crystal, symmetry, case, theory, formation energy per atom [eV/atom], lab value
Ag₃GaSc₄, P4/mmm, -, PBEsol, -0.40, -
CuRb₂S₄Ta, Fddd, -, HSEsol, -1.22, -
Cu₂In₂SSe₃, C2, -, r²SCAN, -0.58, -
ZrCuSiAs-type AsLaOZn, -, -, HSE06, -2.01, -
In2AsP, P-4m2, -, r²SCAN, -0.38, -
La₂MgO₆Pd, P2₁/c, -, r²SCAN, -2.71, -
Sr3MnTi2O9, P-3m1, -, r2SCAN+U, -3.16, -
SrCaTiNbO6, F-43m, -, r²SCAN, -3.24, -
SnS₂ (tin disulfide), Fd3̄m, -, HSE06, -0.42, "SnS2 (P-3m1): formation enthalpy = -167.4 kJ/mol, or -0.5783 eV/atom (298 K)"
AuCuTe₃, C2/c, -, r²SCAN, 0.06, -
AgAuSe, C2/m, -, r²SCAN, -0.12, -
SeTe₂Zn₃, Cc, -, r2SCAN+rVV10, -0.62, -
Ba3MoO6, P21/c, -, r2SCAN+U, -2.76, -
BaMgO₆SrTe, P4/nmm, -, HSE06, -2.34, -
NiNb2O6, P42/mnm, -, r²SCAN, -2.52, -
GaNNb₃, Cmcm, -, r²SCAN, -0.81, -
As₂CdInRb, P3m1, no spin, r2SCAN+rVV10, -0.49, -
Cu₃La₄Pd, Pmm2, -, r²SCAN, -0.32, -
AgS₂Y, R3m, -, HSE06+D3, -1.53, -
rocksalt magnesium sulfide, -, -, r2SCAN+rVV10, -1.71, formation enthalpy = -346 kJ/mol (298.15 K)
Hf₂N₂O, P1, -, r2SCANh, -2.50, -
InS₃Sc, Fddd, -, r²SCAN, -1.43, -
Ge₃Ir₄La₂Zn, P4̄m2, -, r²SCAN, -0.82, -
Hf3CSb, Cmcm, -, r²SCAN, -0.79, -
ordered In₀.₇₅Al₀.₂₅Bi, P4̄3m, -, HSE06, -0.06, -
mullite-type Mn₂O₅Y, -, -, r²SCAN, -2.73, -
SrCdIn, C2/m, -, r²SCAN, -0.52, -
SSbSc₂, R3̄m, -, r²SCAN, -1.56, -
Zn2AlO2N, Cmc21, -, r²SCAN, -1.70, -
Ca₂PSb₃Si₂, C2, -, r2SCANh, -0.49, -
HgMg₂Te₃, Cc, -, r²SCAN, -0.76, -
Ca6Rh2In, Immm, -, r²SCAN, -0.39, -